orthorhombic V₃PtC (space group Imma, no. 74)
functional: r2SCAN meta-GGA
position of the reflectivity dip: 500 nm
dip reflectance: 50 %

hexagonal LiC₁₂ (space group P6/mmm, no. 191)
functional: r2SCAN+rVV10
position of the reflectivity dip: 510 nm
dip reflectance: 13 %

tetragonal Zr₂TiNbN (space group P4/mmm, no. 123)
functional: r2SCAN meta-GGA
position of the reflectivity dip: 440 nm
dip reflectance: 48 %

cubic MgZrAgZn (space group F-43m, no. 216)
functional: r2SCAN meta-GGA
position of the reflectivity dip: 560 nm
dip reflectance: 49 %

monoclinic Nb₂Se₃ (space group C2/m, no. 12)
functional: r2SCAN+rVV10
position of the reflectivity dip: 470 nm
dip reflectance: 29 %

Hf2ReRh (space group Fm-3m)
functional: r2SCAN meta-GGA
position of the reflectivity dip: 460 nm
dip reflectance: 43 %

trigonal CoTe₂ (space group P-3m1, no. 164)
functional: r2SCAN+rVV10
position of the reflectivity dip: 720 nm
dip reflectance: 49 %

tetragonal TiCu₂ (space group I4/mmm, no. 139)
functional: r2SCAN meta-GGA
position of the reflectivity dip: 420 nm
dip reflectance: 41 %

orthorhombic BaAgGe₂ (space group Cmcm, no. 63)
functional: r2SCAN meta-GGA
position of the reflectivity dip: 430 nm
dip reflectance: 34 %

orthorhombic Sr₃Ag₄Sn₄ (space group Immm, no. 71)
functional: r2SCAN meta-GGA
position of the reflectivity dip: 620 nm
dip reflectance: 38 %

BaCu8P4 (space group I4/m)
functional: r2SCAN meta-GGA
position of the reflectivity dip: 580 nm
dip reflectance: 37 %

tetragonal La₂Pd₃CuAs₄ (space group P-4m2, no. 115)
functional: r2SCAN meta-GGA
position of the reflectivity dip: 700 nm
dip reflectance: 41 %